r²SCAN gives LiYPt₂ [#225] a net magnetization of 0.00 Bohr magnetons per atom.
r2SCAN+rVV10, for the best-conducting or the mean polarisation gives YGaGe [#109] (remark: above a zero of ε1 at 0.21 eV that is too damped to count) a lowest plasmon excitation energy (polarization-averaged or polarized along the best-conducting direction) of 15.20 eV.